DFT results

## CaSnO3/K0.5Ag0.5Ta0.25Nb0.75O3 interface, strained to K0.5Ag0.5Ta0.25Nb0.75O3 (001)
a dielectric-dependent hybrid + SOC results
valence band offset Ev(CaSnO3) − Ev(K0.5Ag0.5Ta0.25Nb0.75O3): -1.010 eV
calculated band gap Eg of CaSnO3: 4.951 eV
calculated band gap Eg of K0.5Ag0.5Ta0.25Nb0.75O3: 2.798 eV

## cubic CdS(110) on InGaP2(100) [zincblende (110)], fit 3
r2SCAN+rVV10 with dielectric-dependent hybrid r2SCAN band edges results
remark: this method missed its lab check
valence band offset Ev(CdS) − Ev(InGaP2): -1.39 eV
conduction band offset Ec(CdS) − Ec(InGaP2): -0.69 eV

## Pt(111) on InN(0001)A
r2SCAN+rVV10 with HSE06 band edges results
remark: this method failed a lab check: a barrier's change between two metals on one substrate
Schottky barrier to the conduction band: -0.20 eV
Schottky barrier to the valence band: 0.88 eV

## GaN/amorphous Dy2Mg2O5 interface
r2SCAN with hybrid band edges results
remark: a learned potential made the glass; 4f levels left out
hole barrier height: 1.193 eV